Simulation summary

Q: What does r2SCAN give for cubic LaMgAgAu (F$\bar{4}$3m)?
A: The colour CIELAB (L*) is 78, the colour CIELAB (a*) is 8, the colour CIELAB (b*) is 9 and the colour CIELAB (C*) is 12.

Task: estimate the r2SCAN result for La2CuAgAs2O2 (P-4m2).
Answer: colour CIELAB (L*) 58, colour CIELAB (a*) -1, colour CIELAB (b*) -7 and colour CIELAB (C*) 7